Computed values

r2SCAN meta-GGA gives the Zn_Ti (q = 0) defect (11-fold site) in Te2Ti6Zn (P-62m) (27-atom cell) a mean outward shift of the defect site's first shell of neighbours of 0.005 Å and a largest shift of a host atom of 0.207 Å.
r2SCAN meta-GGA predicts that CS3Sc4 (I4/mmm) has a lattice constant a of 5.093 Å, a lattice constant c of 10.25 Å, a density of 3.598 g/cm³, a mean distance to the nearest neighbour of 2.429 Å and a mean distance from S to its 6 nearest neighbours of 2.599 Å.